First-principles data

With r2SCAN+rVV10, we obtain for P6/mmm ThNi2(0001) on P-3m1 SrMg2N2(0001) (remark: this method failed a lab check: work of separation) a work of interfacial separation of 2.03 J m-2. Calculations on P6_3/mmc Ti(10-10)/P-6m2 MoC(10-10) with r2SCAN+rVV10 yield a work of interfacial separation of 6.09 J m-2, a minimum interfacial distance of 1.98 Å and a contact potential difference Φ(Ti) − Φ(MoC) of -1.38 eV. Calculations on P63/mmc Li3As(10-10) on P63/mmc BN(0001), fit 2 with r2SCAN+rVV10 yield a work of interfacial separation of 0.275 J m-2, a minimum interfacial distance of 2.38 Å and an interface dipole of 0.345 eV. With r2SCAN+rVV10, we obtain for Pnma Sb2S3(100)/R-3m Bi2GeTe4(0001) a work of interfacial separation of 0.226 J m-2, a minimum interfacial distance of 3.58 Å and an interface dipole of 0.0647 eV. Calculations on C2/m NbAs2(10-1)/I4/mcm Ta2Si(112) with r2SCAN+rVV10 yield a work of interfacial separation of 2.72 J m-2, a minimum interfacial distance of 2.44 Å and a contact potential difference Φ(NbAs2) − Φ(Ta2Si) of 1.18 eV. Calculations on P6/mmm YCu5(0001)/Fm-3m Cu(100), coincidence cell 2 with r2SCAN+rVV10 yield a work of interfacial separation of 3.36 J m-2, a minimum interfacial distance of 2.40 Å and a contact potential difference Φ(YCu5) − Φ(Cu) of -0.519 eV. Calculations on Cmcm FeAl6(111)/Fm-3m Al(111), coincidence cell 2 with r2SCAN+rVV10 yield a work of interfacial separation of 1.84 J m-2, a minimum interfacial distance of 2.44 Å and a contact potential difference Φ(FeAl6) − Φ(Al) of 0.252 eV. Calculations on P-43m Cu3NbSe4(100)/Pm-3m BaSnO3(100) with r2SCAN+rVV10 yield a work of interfacial separation of 0.803 J m-2, a minimum interfacial distance of 2.00 Å and an interface dipole of 0.282 eV. With r2SCAN+rVV10, we obtain for F-43m BN(110) on Pnma Bi2S3(100) a work of interfacial separation of 0.438 J m-2, a minimum interfacial distance of 2.07 Å and an interface dipole of 0.823 eV. Calculations on I4/m Nb4N5(001)/Fm-3m GeTe(100) with r2SCAN+rVV10 (remark: this method failed a lab check: work of separation) yield a work of interfacial separation of 1.01 J m-2. With r2SCAN+rVV10, we obtain for Pnnm Zr2Se(010) on Fm-3m CoSi2(111) a work of interfacial separation of 3.32 J m-2, a minimum interfacial distance of 2.52 Å and a contact potential difference Φ(Zr2Se) − Φ(CoSi2) of -1.61 eV. With r2SCAN+rVV10, we obtain for P-31c Ti3O(0001)/Fm-3m LaN(100) (remark: this method failed a lab check: work of separation) a work of interfacial separation of 2.46 J m-2. With r2SCAN+rVV10, we obtain for Cu(001) on top of BaF2(111) (remark: this method failed a lab check: a work of adhesion's change between two substrates) a work of separation (WoS) of 0.520 J m-2, a metal–substrate work of adhesion Wa (not exceeding 2σ_metal) of 0.515 J m-2 and a contact angle of 138 deg. With r2SCAN+rVV10, we obtain for Fm-3m LiF(100)/Cmc2_1 BaZnF4(010) a work of interfacial separation of 0.536 J m-2, a minimum interfacial distance of 1.93 Å and an interface dipole of -0.0460 eV. Calculations on Cmcm ZrSi2(021)/Fm-3m TiN(100) with r2SCAN+rVV10 yield a work of interfacial separation of 1.45 J m-2, a minimum interfacial distance of 1.87 Å and a contact potential difference Φ(ZrSi2) − Φ(TiN) of 2.05 eV. With r2SCAN+rVV10, we obtain for I4_1/a SrWO4(001)/F-43m CuCl(100) a work of interfacial separation of 0.574 J m-2, a minimum interfacial distance of 2.21 Å and an interface dipole of -0.756 eV. With r2SCAN+rVV10, we obtain for F-43m BN(110)/Fm-3m ZrO2(110) a work of interfacial separation of 2.42 J m-2, a minimum interfacial distance of 1.53 Å and an interface dipole of 2.78 eV. With r2SCAN+rVV10, we obtain for Im-3m Li(100)/Fd-3m YPt2(100) a work of interfacial separation of 2.39 J m-2, a minimum interfacial distance of 2.41 Å and a contact potential difference Φ(Li) − Φ(YPt2) of -1.35 eV. With r2SCAN+rVV10, we obtain for R-3m NaHoS2(10-14)/Pmn2_1 AgCu2PS4(010) a work of interfacial separation of 0.494 J m-2, a minimum interfacial distance of 2.26 Å and an interface dipole of -0.332 eV. With r2SCAN+rVV10, we obtain for I4/mmm In(101) on Pnma BeAl2O4(100), fit 3 (remark: this method failed a lab check: work of separation) a work of interfacial separation of 1.22 J m-2. With r2SCAN+rVV10, we obtain for Fm-3m K2PtCl6(110)/P4_2/mnm SnO2(110) a work of interfacial separation of 0.384 J m-2, a minimum interfacial distance of 2.44 Å and an interface dipole of -0.319 eV. With r2SCAN+rVV10, we obtain for Cmcm TiSi2(010)/Fm-3m Au(110), coincidence cell 4 a work of interfacial separation of 2.86 J m-2, a minimum interfacial distance of 2.39 Å and a contact potential difference Φ(TiSi2) − Φ(Au) of -0.791 eV. With r2SCAN+rVV10, we obtain for P42/mnm SnO2(110) on F-43m BeS(110) a work of interfacial separation of 0.654 J m-2, a minimum interfacial distance of 1.59 Å and an interface dipole of -0.0120 eV. Calculations on Fm-3m Au(111)/P2_12_12_1 Ag2SiO3(010) with r2SCAN+rVV10 (remark: this method failed a lab check: work of separation) yield a work of interfacial separation of 1.47 J m-2. Calculations on I4mm Pb2ZrTiO6(100) [perovskite (110)]/I-42m Cu2CdSiTe4(110) with r2SCAN+rVV10 yield a work of interfacial separation of 0.946 J m-2, a minimum interfacial distance of 1.63 Å and an interface dipole of -0.588 eV. Calculations on Fm-3m PtSn2(111)/Pm-3m ScAl3(110) with r2SCAN+rVV10 yield a work of interfacial separation of 1.95 J m-2, a minimum interfacial distance of 2.58 Å and a contact potential difference Φ(PtSn2) − Φ(ScAl3) of 0.746 eV. Calculations on F-43m ZnTe(100)/I-4 ZnAl2Te4(100) with r2SCAN+rVV10 yield a work of interfacial separation of 1.34 J m-2, a minimum interfacial distance of 2.57 Å and an interface dipole of 0.341 eV. Calculations on Pnma NiGe(011)/Fm-3m Au(111), coincidence cell 2 with r2SCAN+rVV10 yield a work of interfacial separation of 2.08 J m-2, a minimum interfacial distance of 2.44 Å and a contact potential difference Φ(NiGe) − Φ(Au) of -0.470 eV. Calculations on R-3m KLuS2(10-14)/F-43m GaP(110) with r2SCAN+rVV10 yield a work of interfacial separation of 0.666 J m-2, a minimum interfacial distance of 2.39 Å and an interface dipole of -1.47 eV. Calculations on P4/nmm LaOCl(001)/P4/nmm CaHBr(001) with r2SCAN+rVV10 yield a work of interfacial separation of 0.173 J m-2, a minimum interfacial distance of 3.40 Å and an interface dipole of 0.103 eV. Calculations on Fm-3m KBr(100) on P42/mnm TiO2(100) with r2SCAN+rVV10 yield a work of interfacial separation of 0.374 J m-2, a minimum interfacial distance of 2.65 Å and an interface dipole of -0.530 eV. Calculations on I4/mmm Ba2HfS4(110)/I-42d CuGaSe2(101) with r2SCAN+rVV10 yield a work of interfacial separation of 0.645 J m-2, a minimum interfacial distance of 2.19 Å and an interface dipole of -0.0184 eV.